| Compound | Symmetry | System | Functional | Remark | Theoretical band gap [eV] | expt. |
|---|---|---|---|---|---|---|
| GeScSbSe4 | I-4m2, No. 119 | uniaxial strain ε = +1.2% along [001] | r2SCAN | doubtful: the gap is so narrow that the bands may be crossed or inverted | 0.13 | - |
| CdI2-type magnesium diiodide | - | +2% (0001) biaxial strain | PBE | - | 3.34 | - |
| SbAl2P3 | P3m1 | - | LDA (VWN) | - | 0.00 | - |
| TiO2 (titania) | P42/nmc, No. 137 | - | GW (G₀W₀@PBE) | - | 3.78 | TiO2 (TiO2(B)): band gap 3.0 eV (n-type) |